Simulation summary

| compound | space group | functional | result |
|---|---|---|---|
| Ba2MgIn2Sb4 | C2/m | r2SCAN+rVV10 | resistivity–mean free path product along the worst axis 287 ×10⁻¹⁶ Ω m² |
| Ba2Sr2In3 | R-3m | r²SCAN | resistivity–mean free path product along the worst axis 71.0 ×10⁻¹⁶ Ω m²; spin polarization of the current -98 % |
| BaFeZnGa2 | P4/mmm | r²SCAN | resistivity–mean free path product along the worst axis 114 ×10⁻¹⁶ Ω m² |
| Ta2IrB2 | Immm | r²SCAN | resistivity–mean free path product along the worst axis 18.0 ×10⁻¹⁶ Ω m² |
| Ag2Au3Ge | P2_1/m | r²SCAN | resistivity–mean free path product along the worst axis 22.8 ×10⁻¹⁶ Ω m² |
| Gd2Cr2C3 | C2/m | r²SCAN | resistivity–mean free path product along the worst axis 51.5 ×10⁻¹⁶ Ω m² |
| Ti2PdSn | P4/mmm | r²SCAN | resistivity–mean free path product along the worst axis 19.7 ×10⁻¹⁶ Ω m²; spin polarization of the current -6 % |
| SrNi12B6 | R-3m | r²SCAN | resistivity–mean free path product along the worst axis 14.7 ×10⁻¹⁶ Ω m² |
| Y5Sb4S | I4/m | r2SCAN+rVV10 | resistivity–mean free path product along the worst axis 36.9 ×10⁻¹⁶ Ω m² |
| NiPTe | Pbcn | r2SCAN+rVV10 | resistivity–mean free path product along the worst axis 53.4 ×10⁻¹⁶ Ω m² |
| MgNb2Ir3 | P4/mmm | r²SCAN | resistivity–mean free path product along the worst axis 11.9 ×10⁻¹⁶ Ω m² |
| La2Rh3PtGe4 | P-4m2 | r²SCAN | resistivity–mean free path product along the worst axis 64.7 ×10⁻¹⁶ Ω m² |
| Zr2NiP | P21/m | r²SCAN | resistivity–mean free path product along the worst axis 38.4 ×10⁻¹⁶ Ω m² |
| LuPtAs | P6_3/mmc | r²SCAN | resistivity–mean free path product along the worst axis 44.6 ×10⁻¹⁶ Ω m² |
| Sr2NiPt4Sn3 | P-4m2 | r²SCAN | resistivity–mean free path product along the worst axis 59.2 ×10⁻¹⁶ Ω m² |
| Fe2Pd3Pt3 | Pmmm | r²SCAN | resistivity–mean free path product along the worst axis 11.6 ×10⁻¹⁶ Ω m²; spin polarization of the current 51 % |
| La4Ga2Ge5 | P2/m | r²SCAN | resistivity–mean free path product along the worst axis 44.2 ×10⁻¹⁶ Ω m² |
| Ca4AuSnN2 | Amm2 | r²SCAN | resistivity–mean free path product along the worst axis 314 ×10⁻¹⁶ Ω m² |
| CoO2 | Pnnm | r2SCAN+U | resistivity–mean free path product along the worst axis 786 ×10⁻¹⁶ Ω m²; spin polarization of the current -100 % |
| Cu4Se3Br | Pmn2_1 | r²SCAN | resistivity–mean free path product along the worst axis 32.7 ×10⁻¹⁶ Ω m² |
| La4Zn2Al | R-3m | r²SCAN | resistivity–mean free path product along the worst axis 42.2 ×10⁻¹⁶ Ω m² |
| LaMnC2 | Cc | r²SCAN | resistivity–mean free path product along the worst axis 64.9 ×10⁻¹⁶ Ω m²; spin polarization of the current -18 % |
| V6Cr5Ir | Immm | r²SCAN | resistivity–mean free path product along the worst axis 13.5 ×10⁻¹⁶ Ω m²; spin polarization of the current -8 % |
| Y2IrGeSi | C2/m | r²SCAN | resistivity–mean free path product along the worst axis 39.3 ×10⁻¹⁶ Ω m²; spin polarization of the current 24 % |